Calculated properties

YbSi in #63, (001) face, thickness t = 9.6 Å by DFT-PBEsol -> density of states within about 0.2 eV of the Fermi level 0.291 states/eV per atom
PbBi, (110) film, about 12 Å thick ({100} on the underlying cubic axes), with Ga for the outermost Pb by DFT-PBEsol (remark: doubtful) -> density of states within about 0.2 eV of the Fermi level 0.458 states/eV per atom
In, thin film exposing the (001) face, ca. 12 Å thick, outermost indium exchanged for gold by DFT-PBE (remark: doubtful) -> density of states within about 0.2 eV of the Fermi level 0.534 states/eV per atom
ordered W0.5Mo0.5 in #65 by PW91 -> density of states within about 0.2 eV of the Fermi level 0.575 states/eV per atom
Si2CGe in #160, (11-20) face, thickness t = 5.1 Å by PBE+D3(BJ) -> density of states within about 0.2 eV of the Fermi level 0.299 states/eV per atom
Hf2Ta3C5 in I4/mmm, (110) surface, 4.5 Å film by r2SCAN+rVV10 -> density of states within about 0.2 eV of the Fermi level 0.339 states/eV per atom
Zr2TiN3 in #139, (001) face, thickness t = 13.5 Å by DFT-PBE -> density of states within about 0.2 eV of the Fermi level 0.373 states/eV per atom
Co4HfZrSi4 in C2/m, (010) surface, 5.6 Å film by DFT-PBE -> density of states within about 0.2 eV of the Fermi level 1.068 states/eV per atom
CuGaAl, thin film exposing the (110) face, ca. 8 Å thick, outermost aluminum exchanged for zinc by DFT-PBEsol -> density of states within about 0.2 eV of the Fermi level 0.320 states/eV per atom
VSe2 in #164, 2D sheet, 1 ML by DFT-r2SCAN -> density of states within about 0.2 eV of the Fermi level 0.444 states/eV per atom, spin polarisation near the Fermi level 38.29 %, largest spin moment on one atom 1.167 μB
NbMoS4 in #8, 2D sheet, 3 layers thick by PBE+D3(BJ) -> density of states within about 0.2 eV of the Fermi level 0.520 states/eV per atom
Si5C in #119 by DFT-r2SCAN -> density of states within about 0.2 eV of the Fermi level 0.037 states/eV per atom
rock-salt HfN in #225, (001) face, thickness t = 11.3 Å by DFT-PBE -> density of states within about 0.2 eV of the Fermi level 0.308 states/eV per atom
CaAl2Si2, (11-20) film, about 8 Å thick, with Y for the outermost Ca by DFT (LDA) -> density of states within about 0.2 eV of the Fermi level 0.472 states/eV per atom
MoTiC2 in #187 by RPBE -> density of states within about 0.2 eV of the Fermi level 0.399 states/eV per atom, mean Fermi velocity 5.730 10⁵ m/s
MoAs in #109 by DFT-PBEsol -> density of states within about 0.2 eV of the Fermi level 0.705 states/eV per atom, mean Fermi velocity 3.414 10⁵ m/s
FeSi in P63/mmc, (10-10) surface, 7.2 Å film by DFT-PBEsol -> density of states within about 0.2 eV of the Fermi level 0.937 states/eV per atom, spin polarisation near the Fermi level -18.95 %, largest spin moment on one atom 0.989 μB
NbP in #187 by DFT-PBEsol -> density of states within about 0.2 eV of the Fermi level 0.252 states/eV per atom, mean Fermi velocity 3.199 10⁵ m/s
ordered Hf0.75Zr0.25N in #44, (100) face, thickness t = 7.9 Å by DFT-r2SCAN -> density of states within about 0.2 eV of the Fermi level 0.535 states/eV per atom
PdNb2S6 in #12, 2D sheet, 1 ML by DFT (LDA) -> density of states within about 0.2 eV of the Fermi level 0.169 states/eV per atom
MnZn in #221, (110) face, thickness t = 17.0 Å by WC (remark: not the ground state) -> density of states within about 0.2 eV of the Fermi level 0.696 states/eV per atom, spin polarisation near the Fermi level -42.66 %, largest spin moment on one atom 3.488 μB
1T-TaS2, 2D sheet, 3 layers thick by DFT-r2SCAN -> density of states within about 0.2 eV of the Fermi level 0.463 states/eV per atom
LaMnAs in P4/nmm by DFT-PBEsol -> density of states within about 0.2 eV of the Fermi level 0.708 states/eV per atom, spin polarisation near the Fermi level -76.64 %, shear modulus (Hill average) 26.69 GPa, Young's modulus (Hill average) 69.01 GPa, elastic constant C11 148.1 GPa, elastic constant C12 54.26 GPa
SiSn in Cm by DFT-PBEsol -> density of states within about 0.2 eV of the Fermi level 0.075 states/eV per atom
Ag in #166, (0001) face, thickness t = 14.6 Å by DFT-PBEsol -> density of states within about 0.2 eV of the Fermi level 0.305 states/eV per atom
Ca2N, thin film exposing the (11-20) face, around 9 Å in thickness by r2SCAN+rVV10 -> density of states within about 0.2 eV of the Fermi level 0.301 states/eV per atom
Cu2As in #129, (001) face, thickness t = 5.9 Å by DFT-PBE -> density of states within about 0.2 eV of the Fermi level 0.464 states/eV per atom
InLiO in #123, (110) face, thickness t = 10.4 Å by DFT (LDA) -> density of states within about 0.2 eV of the Fermi level 0.176 states/eV per atom
NbMo in #221, (110) face, thickness t = 6.8 Å by DFT-PBE -> density of states within about 0.2 eV of the Fermi level 1.179 states/eV per atom
Ca2CuO3 in #71, (010) face, thickness t = 5.7 Å by revPBE -> density of states within about 0.2 eV of the Fermi level 0.359 states/eV per atom
MoRh in #187, (11-20) face, thickness t = 5.5 Å by DFT-PBE -> density of states within about 0.2 eV of the Fermi level 1.166 states/eV per atom
ordered Hf0.5Ti0.5 in #8, (010) face, thickness t = 9.2 Å by DFT-PBEsol -> density of states within about 0.2 eV of the Fermi level 1.124 states/eV per atom